Crystal, Symmetry, System, Functional, Remark, Result
Ta5N6, "P63/mcm, no. 193", "ruthenium substituting for tantalum, the lowest of the inequivalent sites", optB86b-vdW on r²SCAN geometries, not checked against measurements, solution energy (against bulk Ru and bulk Ta) 2.84 eV
BP (F-43m) at a substitutional C doping level of 6.7×10²⁰ cm⁻³ (P-site dopant fraction x = 1.56%), -, "periodic array of neutral dopants, at the undoped r2SCAN lattice, no spin-orbit coupling", TASK on r²SCAN geometries, not checked against measurements, "band velocity relative to the undoped band's (corrected for the array's band folding, at the Fermi surface) 0.99; spectral weight kept by the unfolded band (at the Fermi surface) 98 %; share of the band on C (at the Fermi surface) 1.4 %; share of the band on the replaced atom before doping (at the Fermi surface) 0.9 %"
"hydroxylated bixbyite Y2O3(111), with 3.1 bridging OH per nm²", -, "C atom (in C2H5O; bonded to 2 H, O and C) of reacted EtOH (split into C2H5O (on Y) and H (on O)), coverage 0.52 per nm²", r²SCAN+rVV10, other products may be lower, shortest bond length C-H 1.10 Å; longest bond length C-H 1.11 Å; bond length C-O 1.38 Å; bond length C-C 1.53 Å; height above the adsorbate-free surface's top heavy atom 1.7 Å
Si0.5Ge0.5(100)-2×1 with one H saturating the dangling bond of each dimer atom, -, "etch step (*Ge)(*Si)Ge(OH)2 + H2O(g) + H2O(g) → (*Ge)Ge(OH)3 + *SiH + H2O(g) (H2O breaking the Ge-Si back bond, with a second H2O as the proton's relay; once the site has reacted with 1 H2O), at the Ge that starts bonded to O at 1.79, O at 1.80, Si at 2.40 and Ge at 2.44 Å, whose 2.40 Å bond breaks, 1.22 nm² cell", RPBE//r²SCAN+rVV10, r2SCAN+rVV10 missed its lab check on barriers; a lower path may exist; one random arrangement of the alloy, activation barrier (from the adsorbed state) 2.45 eV; transition-state energy (relative to the separated reactants) 2.01 eV; reverse barrier (from the adsorbed products) 1.45 eV